Simulation summary

formula, space group, system, theory, remark, result
reaction in which solvent water hydrolyzes the Zr–N bond of a Zr(OH)3-NH2 cluster mimicking an oxidized zirconium nitride surface, -, "3 further explicit waters, in pure water, hydrolysis", B3LYP-D4/C-PCM, "this method missed its lab check; the metal has fewer neighbors than in many solids, so may react far more easily than its film; the metal may hold too few waters; ωB97M-V's barriers on metals are below measured ones", increase in Gibbs energy at 25 °C across the pair of points setting the barrier in ωB97M-V 47.5 kJ/mol
In2O3 (amorphous), -, "In atom (neighbours O at 2.15, 2.18, 2.19 and 2.42 Å; H at 1.80 Å; nearest metal In at 3.19 Å; 1.8 Å from the defect) at an O vacancy holding two H (charge +2; as one H on metal and a hydroxyl; the missing O was bonded to 4 In; nearest metals In at 2.0 Å, In at 2.3 Å, In at 2.4 Å, In at 3.0 Å and In at 3.7 Å)", LAK ΔSCF on r2SCAN geometries, "not checked against measurements; a learned potential made the glass; without the cell's charged background, about 0.2 eV higher per unit of positive charge", XPS chemical shift ΔEb of the In 3d level relative to its mean in the defect-free film 0.33 eV
In interstitial in carbon-doped oxide (SiCOH) with CH3:Si = 2:3, -, "charge +2, Fermi level at mid-gap, mean over cells' lowest sites", PBEsol on r2SCAN geometries, not checked against measurements; the glass is a bond-switching model, dissolution energy relative to bulk In 4.49 eV; solution energy with a gas-phase In atom as reference 1.77 eV
zinc-blende GaAs, F-43m, "Ta on Ga's site, neutral, 2 unpaired electrons, 1e20 defects/cm³", HSE06 (partly with r2SCAN force constants) + T-matrix and Boltzmann transport, "the same calculation in r2SCAN missed its lab check; leaves out scattering by the defect's spin or reorientation; from a small supercell, whose images affect the defect strongly", κL reduction at 300 K 42 %; added lattice thermal resistivity Δ(1/κL) at 300 K 16 m K/kW
gas-phase ion-pair formation e⁻ + SeEtF → SeF⁻ + C2H5⁺ + e⁻, -, -, B2GP-PLYP-D3(BJ)//ωB97X-D3(BJ), not checked against measurements, thermochemical threshold Eth(0 K) 8.53 eV
gas-phase reaction WF6(OMe2) → WF6 + Me2O, -, -, PBE0-D3(BJ), a ligand is only loosely held, "W-O bond distance to the departing ligand in the reactant complex 3.672 Å; total Wiberg-Mayer bond order to the dissociating ligand 0.00; Σq_Bader over the atoms of the leaving ligand, reactant state 0.01 e; ΔE_elec for dissociation into unrelaxed fragments 14 kJ/mol"
gas-phase protolysis RuCp2 + HCOOH → Ru(HCOO)Cp + CpH, -, -, PBE0-D3(BJ)//ωB97X-D3(BJ), the same calculation in ωB97M-V missed its lab check on activation energies; the saddle lies below the separated products, "enthalpy of activation at 298 K (singlet pathway, from separated reactants) 183.4 kJ/mol"
low-density a-InGaZnO4 model with ρ = 4.75 g·cm⁻³, -, "Zn atom (neighbours O at 1.84, 1.85 and 1.93 Å; nearest metal In at 2.95 Å; 3.83 Å from the defect) at interstitial H (charge +1; as a hydroxyl; nearest metals In at 2.6 Å, In at 2.6 Å, Zn at 3.7 Å, Zn at 3.7 Å and Zn at 3.8 Å)", HSE06 on r2SCAN geometries, such values missed their lab check; a learned potential made the glass, ⁶⁷Zn quadrupole coupling C_Q (eQV_zz/h) 56.6 MHz; electric field gradient asymmetry parameter 0.37
monoclinic hafnia, "P21/c, No. 14", "Fe_{Hf}, charge +2, spin 3, about C1 symmetry, nucleus: O with 1 Fe at 1.95 Å and 3 Hf at 2.24 to 2.64 Å, 1.95 Å from the atom with the most spin", HSE06, "a lower, rearranged state exists", atomic p spin population ρp (PAW sphere) 0.114 electrons
bare Ru(0001), -, "reaction Ru(chd)(CO)3 → C9H7O3Ru* + H* (by C-H scission; Ru(chd)(CO)3 = tricarbonyl(1,3-cyclohexadiene)ruthenium), 1.01 nm² cell, gas at 10 Pa", transition-state theory on optB88-vdW//r2SCAN+rVV10, r2SCAN+rVV10 missed its lab check on sticking probabilities; a lower path may exist; with estimated vibrations, "lg(k/s⁻¹) for the reaction starting from the adsorbed state, 250 °C 2.5"
amorphous phase of SiO2, -, "one H2O molecule, at one cell's lowest site, centred 2.75 Å from the nearest atom of the undisturbed glass, closest contact H to O 1.89 Å", PBE0-D3(BJ) on r2SCAN+rVV10 geometries, not checked against measurements; a learned potential made the glass, "solution energy (relative to the free gas, negative if bound) -0.37 eV"
TiN(100) (clean surface), -, "bis(ethylcyclopentadienyl)ruthenium adsorbed on a full inhibitor layer of acetic acid (bound by AcOH → C2H3O2* + ½ H2; 5.6 per nm²), less one molecule per cell,, 1.78 nm² cell", r2SCAN+rVV10, its electronic state is in doubt, "shortest carbon–titanium distance, from the molecule to the surface 2.99 Å; precursor Ru height above the top non-hydrogen atom of the undisturbed layer 0.9 Å; net Bader charge on the adsorbed molecule 0.02 e"